Simulation summary

Within r2SCAN+SOC, ZrTa2C3 (space group C2/m) (remark: doubtful: it includes the strain energy of another functional's geometry) is found to have an energy relative to the P21/m order of 0.554 meV/atom.
Sn2S3Se (space group P2/m) was studied in LDA (VWN) (remark: doubtful: it includes the strain energy of another functional's geometry), where its energy relative to the P21/m order equals 1.119 meV/atom.
Within r2SCAN+rVV10, Pt<sub>2</sub>SSe<sub>3</sub> (space group P-1) (remark: doubtful: it includes the strain energy of another functional's geometry) is found to have an energy relative to the P21/m order of 1.625 meV/atom.
CoNi<sub>2</sub>Al<sub>3</sub> (space group C2/m) was studied in PET-OMat-S (machine-learned potential), where its energy relative to the P21/m order equals 8.595 meV/atom.
Ta<sub>3</sub>VC<sub>4</sub> (space group Cmmm) was studied in RPBE (remark: doubtful: it includes the strain energy of another functional's geometry), where its energy relative to the P21/m order equals -0.982 meV/atom.
PtSTe (space group Cm) (Pm-ordered, unlike-pair fraction 50%) was studied in WC (remark: doubtful: it includes the strain energy of another functional's geometry), where its energy relative to the P21/m order equals -21.89 meV/atom.
BiSbSeTe<sub>2</sub> (space group P2/m) was studied in PBE+D3, where its energy relative to the P21/m order equals 0.154 meV/atom.
Zr2TiN3 (space group P2/m) was studied in DFT-PBE (remark: doubtful: it includes the strain energy of another functional's geometry), where its energy relative to the P21/m order equals 8.838 meV/atom.